dissociation of adsorbed CH₂NC to adsorbed CHNC and H on Sc/Si-terminated ScSi(010) (unit cell with c < a < b) by rev-vdW-DF2 → C-H distance in the transition state (breaking bond) 1.70 Å, magnitude of the transition state's imaginary frequency (rigid slab) 999 cm-1, net Bader charge on the adsorbate in the transition state -1.91 e, zero-point correction to the forward barrier -0.18 eV
HfZrO₄ (HZO) (Pc, no. 7), diffusion of interstitial B, an ordered alloy, path: the lowest for long-range travel along one line, charge -1 by DFT-HSE06 (remark: a rival form or path lies close; not checked against measurements) → migration volume (positive if pressure raises the barrier) 2.7 Å³, slope of the migration barrier with tensile biaxial strain in the (001) plane 24 meV/%, slope of the migration barrier with tensile strain under uniaxial stress along [100] 52 meV/%
removal of one nitrogen atom from an isolated N₂H molecule to leave NH, parent molecule: diazenyl radical by PBE0-D3(BJ)//ωB97X-D3(BJ) (remark: not checked against measurements; the neutral has a lower form) → bond dissociation energy at 0 K 6.04 eV
aqueous equilibrium [SiO2F2]²⁻ + HF + H2O ⇌ [SiF3(OH)3]²⁻ by DLPNO-CCSD(T)/CBS//B3LYP-D4 plus ωB97M-V/SMD solvation with no outer waters (remark: not checked against measurements, and ωB97M-V/SMD's mean absolute error on binding constants is 8.1 log units) → log10 of the equilibrium constant at 25 °C 9.9
cubic In₂O₃ (Ia-3) doped with 1.9×10²¹ cm⁻³ Si (6.25% of the In sites), periodic array of neutral dopants, site beside 6 O, at the undoped r2SCAN lattice, site symmetry -3 by DFT-r2SCAN (remark: not checked against measurements; another form is close in energy, and other methods may prefer it) → mean nearest-neighbor distance of Si 1.860 Å, displacement of Si from the lattice site 0.00 Å, mean nearest-neighbor distance of the replaced atom in the undoped host 2.183 Å, mean linear lattice strain if the cell were freed -0.707 %, linear lattice strain per dopant density -3.70 Å³, calculated change in the band gap from the dopants' lattice strain alone 0.120 eV
Mo (molybdenum) (Im3̄m, no. 229), B interstitial, most favorable site, B 6-fold coordinated to Mo, μ_B referenced to B₂H₆ consumed and H₂ formed by PBEsol on rescaled r2SCAN geometries (remark: the same calculation in r2SCAN missed its lab check on heats of solution) → solution energy (without zero-point energy) 1.72 eV, solution energy (with zero-point energy from r2SCAN) 1.42 eV
the third transition state in the aqueous cleavage of the Ge-Si bond of Ge(SiH3)(OH)2-SiH3 (a cluster model of SiGe) by HF, 3 further explicit waters, etchant at 1 mol/L, associative path; at this point: 2 H transfers by ωB97M-V/SMD//B3LYP-D4 → intrinsic atomic orbital charge on the central Ge 1.37 e, intrinsic atomic orbital charge on the leaving Si -0.07 e
RuCp2 adsorbed on bare GaN(10-10), adsorbed as the whole molecule, 1.01 per square nanometre by r2SCAN+rVV10 (remark: partly dissociated, with a bond stretched by over 18%) → shortest bond from adsorbate Ru to surface Ga 2.53 Å, shortest bond from adsorbate C to surface N 1.48 Å, largest change in Ru-C bond length on adsorption 0.585 Å, largest change in C-C bond length on adsorption 0.094 Å, largest change in C-H bond length on adsorption 0.054 Å
gaseous TaF4(NHtBu)⁺, doublet, cation of: (tert-butylamido)tetrafluorotantalum by ωB97X-D3(BJ) (remark: the ion is at best metastable) → largest F-Ta-N angle 135 degrees
clean (100)-oriented TiN surface, C atom (bonded to 3 H and C) of intact adsorbed BuNH2, areal coverage of 0.86 per square nanometer by r2SCAN ΔSCF on r2SCAN+rVV10 geometries (remark: its lab check passed, but had no case like this; the hole is probably overscreened in this small cell) → core-level C 1s binding energy (from the Fermi level, calibrated to one measured line) 286.33 eV
gas-phase reaction GeH3(OtBu) → GeH3 + OtBu by a collision-limit estimate on CCSD(T)//PBE0-D3(BJ) (remark: not checked against measurements) → log10 of an upper bound on the high-pressure rate constant in s⁻¹ (200 °C) -22.5, log10 of an upper bound on the high-pressure rate constant in s⁻¹ (300 °C) -15.4, log10 of an upper bound on the high-pressure rate constant in s⁻¹ (400 °C) -10.3
a-Al₂O₃ (7.2 OH/nm²), reaction C5HF6O2* + H2 → Hhfac + H* at a full inhibitor layer of hexafluoroacetylacetone (enol) (bound by Hhfac + OH* → C5HO2F6* + H2O; 2.7 per nm²), lateral cell area 1.11 nm², under 10 Pa of gas by transition-state theory on ωB97M-V//r2SCAN+rVV10 (remark: r2SCAN+rVV10 missed its lab check on layers' densities and losses; one patch of a glass that a learned potential made; the slab has a lower form) → log10 of the reverse rate constant in s⁻¹ (250 °C) 12.1, log10 of the reaction probability per collision (250 °C) -21.0
self-trapped holes (a peroxide at charge +2) in amorphous In-Ga-Zn oxide (In:Ga:Zn = 1:1:4), on atoms within a few Å of an O site at the top of the valence band, originally bonded to Zn at 1.87 Å, Zn at 1.94 Å, Zn at 1.96 Å, Fermi level at the conduction band minimum, against the perfect film by DD-PBE0 (remark: a learned potential made the glass; not checked against measurements, and a related check on crystals missed; one site in one model) → formation energy (charge +2) 3.46 eV
SiOCH, modeled as methylated amorphous SiO₂ with 2.8 Si-CH₃ and 1.4 OH per nm², reaction OH* + CF3COOH → O2CCF3* + H2O, A = 1.45 nm² per cell by r2SCAN+rVV10 (remark: not checked against measurements; one patch of a glass that a learned potential made; the slab may have a lower form) → reaction energy (from the separated reactants to the adsorbed products) -0.42 eV, reaction energy (from the separated reactants to the separated products) -0.03 eV, desorption energy of the gaseous product 0.40 eV
β-ZrF4(-111), reaction Zr(C2H5)2* + 2 F* → Zr vacancy + ZrF2(C2H5)2(g) at a top Zr atom (originally bonded to 6 F), 1.80 nm² cell by r2SCAN+rVV10 (remark: not checked against measurements) → desorption energy of the etch product 2.36 eV
HfO₂/SiO₂ on strained Si₀.₇₅Ge₀.₂₅(001) with the in-plane lattice constant of Si, Si atom (bonded to 3 Si at 2.35 to 2.37 Å and 1 Ge at 2.39 Å; 7.3 Å into the Si0.75Ge0.25 from the Si0.75Ge0.25/SiO2 interface at the channel's lower face) in a stack by r2SCAN ΔSCF on HSE06 geometries (remark: atoms' shifts narrowly missed their lab check; one small model of the interface; the alloy is an ordered stand-in; the frozen core made Si's shifts 12% too large in test molecules) → core-level Si 2p binding-energy shift (relative to the mean line inside the Si0.75Ge0.25) 0.00 eV
4H-silicon carbide, Ta interstitial, spin-polarized, total moment 1 μB at charge state 0 and 0 μB at charge state -1 by HISS → mass-weighted displacement ΔQ between the charge states (0/-1) 1.15 amu^½ Å, largest displacement of an atom between the charge states (0/-1) 0.10 Å
a free-standing (111) film of 6 cation layers cut from polar orthorhombic (Pca21) HfO2, polar axis c, bare by PBEsol on r2SCAN+rVV10 geometries (remark: not checked against measurements) → energy of the crystal that it was cut from relative to the bulk monoclinic (P21/c) phase 60.0 meV per cation, vacuum level at the polarization's positive face minus that at its negative face -2.47 eV
Si₃N₄ on polar GaN surfaces, N atom (bonded to 2 Si at 1.74 to 1.78 Å and 1 Ga at 1.83 Å; 3.0 Å from the defect's centre; 1.1 Å into the amorphous Si3N4 from the interface at the Ga face (0001) of GaN) at an N vacancy (charge +3; 1.4 Å into the GaN from the interface at the Ga face (0001) of GaN) in a stack by HSE06 ΔSCF (remark: atoms' shifts narrowly missed their lab check; one small model of the interface; includes this model's interface dipole) → core-level N 1s binding-energy shift (relative to the mean line inside the GaN without the defect) 1.47 eV
a-C:H with 36 at.% H (modeled as C₉₆H₅₄), one Xe atom, bottleneck of a single cell, C17 ring, center 1.47 Å from nearest unperturbed host atom, min. contact Xe–H 2.27 Å by PBE0-D3(BJ) on r2SCAN+rVV10 geometries (remark: not checked against measurements; the glass is a bond-switching model) → barrier to permeation (highest point of the easiest path through the glass, relative to the free gas) 4.40 eV, barrier to diffusion (highest point of the easiest path through the glass, relative to the lowest site) 3.96 eV
InGaZnO₄ (IGZO) (P2/m, no. 10), gallium–oxygen divacancy, ordered cation arrangement, O site bonded to 2 Ga and 2 Zn at 1.99 Å on average, net magnetization 1 μB (q = 0), 0 μB (q = -1) by HISS (remark: from an extrapolated curve; such barriers missed their lab check, and real ones can be far lower) → classical capture barrier from the configuration-coordinate curves (hole capture at charge -1) 0.08 eV
anatase TiO2 with 1 Ge for Ti in 16 formula units, stress-free, space group P-4m2, the ideal anatase cell's axes a ≤ b by PBEsol on r2SCAN+rVV10 geometries (remark: not checked against measurements) → mean Born effective charge of Ti along a 6.43 e, mean Born effective charge of Ti along b 6.43 e, mean Born effective charge of Ti along c 5.66 e, mean Born effective charge of Ge along a 5.05 e, mean Born effective charge of Ge along b 5.05 e, mean Born effective charge of Ge along c 4.62 e
ZrN (Fm-3m), interstitial Cl, most stable site, Cl takes a site of N and pushes that atom out, Cl next to 4 N and 6 Zr, host N displaced off the lattice sites, Cl taken from Cl2 gas by PBEsol on rescaled r2SCAN geometries (remark: not checked against measurements; the small cell strains the interstitial, raising its energy) → solution energy (without zero-point energy) 6.56 eV, solution energy (with zero-point energy from r2SCAN) 6.61 eV
nitrogen replacing a dangling-bond germanium atom back-bonded to three germanium atoms close to the Ge(001)–Al₂O₃ interface, d = 0.5 Å into Ge, interface 2: lower Ge(001)/Al₂O₃ by DFT-HSE06 (remark: one site in one model) → net spin moment (charge state 0) 0.00 μB, length of the N atom's shortest bond, to Ge (charge state 0) 1.917 Å, intrinsic atomic orbital (IAO) charge of the N atom (charge state 0) -0.83 e
a parallel bilayer of WSe2 sliding from AbA BcB to AbA CaC stacking, under a vertical pressure of 8 GPa, sites lettered from the bottom, anions in capitals by DFT (LDA) (remark: not checked against measurements) → energy of a shear domain wall (Frenkel-Kontorova model) 2.050 eV/nm, energy of a tensile domain wall (Frenkel-Kontorova model) 3.192 eV/nm, width of a tensile domain wall (Frenkel-Kontorova model) 3.05 nm
amorphous In-Ga-Zn oxide (In:Ga:Zn = 1:4:1), In atom (neighbours O at 2.07, 2.08, 2.09, 2.10 and 2.29 Å; nearest metal Ga at 3.05 Å; 6.28 Å from the defect) at an O vacancy holding one H (charge 0; as H on metal; the missing O was bonded to 1 In, 1 Ga and 2 Zn; nearest metals Zn at 1.7 Å, Zn at 1.9 Å, Ga at 2.2 Å, In at 2.4 Å and Ga at 3.5 Å) by LAK on r2SCAN geometries (remark: not checked against measurements; a learned potential made the glass; the isotropic part lacks core polarization; this form is never the stable one in HSE06) → isotropic ¹¹⁵In hyperfine coupling 88.0 MHz, principal ¹¹⁵In hyperfine value (smallest in size) 85.0 MHz, principal ¹¹⁵In hyperfine value (middle in size) 85.0 MHz, principal ¹¹⁵In hyperfine value (largest in size) 93.0 MHz
Mo(PF3)6 adsorbed on Si-terminated tetragonal MoSi2(112) precovered with 15.7 Si per nm², 1.65 nm² cell by rev-vdW-DF2 (remark: this method missed its lab check on clean surfaces; the surface itself rearranges; the layer rearranges into a lower form than its reference; the search may have missed a lower arrangement of the layer; the layer is metastable) → adsorption energy (negative if bound) -1.02 eV, change in adsorption energy from the clean surface (positive if weaker) -0.51 eV
face-centered cubic gold, migration of the Pd_Au–Va_Au pair, path: the lowest for long-range travel by RPBE → migration barrier 0.90 eV
amorphous In-Ga-Zn oxide (In:Ga:Zn = 2:1:1), O atom (neighbours In at 2.17 Å (which has 5 O), In at 2.22 Å (6 O), In at 2.27 Å (6 O), In at 2.28 Å (6 O); 4.55 Å from the defect) at an O vacancy holding one H (charge 0; as H on metal; the missing O was bonded to 1 In, 1 Ga and 1 Zn; nearest metals Zn at 2.0 Å, Ga at 2.2 Å, In at 2.2 Å, Ga at 3.0 Å and Zn at 3.5 Å) by DFT-r2SCAN (remark: not checked against measurements; a learned potential made the glass; the structure isn't a minimum in HSE06; it may ionize in a larger cell; this form is never the stable one in HSE06) → isotropic ¹⁷O hyperfine coupling -29.6 MHz, principal ¹⁷O hyperfine value (smallest in size) -23.3 MHz, principal ¹⁷O hyperfine value (middle in size) -23.5 MHz, principal ¹⁷O hyperfine value (largest in size) -42.0 MHz
gaseous NEtMe2⁺, doublet, cation of: ethyldimethylamine by ωB97X-D3(BJ) → Hirshfeld spin population on the CH2 group 0.06, Hirshfeld spin population on the N atom 0.65
low-k OSG Si-O scission by 2 HF (aqueous, cluster model Si(CH₃)(OH)₂-OSiH₃), 1 M pre-complexed etchant, +3 explicit H2O, associative route, alternative to the lowest route found by r2SCAN-D4/SMD//B3LYP-D4 (remark: this method missed its lab check) → Gibbs energy barrier at 25 °C (largest rise from the reactants or any minimum reached first) 67.8 kJ/mol
diamond cubic silicon, S substitutional neighboring the C interstitial, charge +1, spin 1/2, about Cs symmetry, nucleus: S with 1 C at 1.74 Å and 2 Si at 2.26 Å, part of the defect, 1.74 Å from the atom with the most spin by PBEsol on HSE06 geometries (remark: another electronic state than HSE06's) → quadrupole coupling eQVzz/h of ³³S 26.5 MHz, net spin on the atom (in its Voronoi cell) 0.005 electrons